Calculations on Ni on Si's site in diamond cubic Si in Fd-3m (neutral) with r²SCAN (remark: rough, as its electronic state depends on the k-points) yield a distance from Ni to Si (the 2 nearest Si) of 2.22 Å and a distance from Ni to Si (the 3rd to 4th nearest Si) of 2.26 Å.